[r2SCAN+rVV10] BaAg3Te3 (space group No. 176): mean Bader charge (Ag) = 0.02 e, mean Bader charge (Ba) = 1.37 e, mean Bader charge (Te) = -0.48 e